Calculated properties

With r²SCAN, we obtain for neutral Al_Li in LiMoOsAl (F-43m, no. 216) (32-site supercell) a mean radial displacement of the defect's first coordination shell (positive outward) of 0.045 Å and a largest displacement of a host atom of 0.057 Å.

Calculations on neutral Va_As (site 1 of 6) in InGaAl4As6 (Cm, no. 8) (36-site supercell) with r²SCAN yield a mean radial displacement of the defect's first coordination shell (positive outward) of -0.160 Å and a largest displacement of a host atom of 0.507 Å.

Calculations on neutral C_N (site 3 of 3) in HfTi5C3N3 (P4mm, no. 99) (48-site supercell) with r²SCAN yield a mean radial displacement of the defect's first coordination shell (positive outward) of -0.023 Å and a largest displacement of a host atom of 0.038 Å.

With HSE06, we obtain for a neutral Hg-on-Cd antisite in Mg2Cd2HgTe5 (C2) (30-atom cell) a mean radial displacement of the defect's first coordination shell (positive outward) of 0.002 Å and a largest displacement of a host atom of 0.005 Å.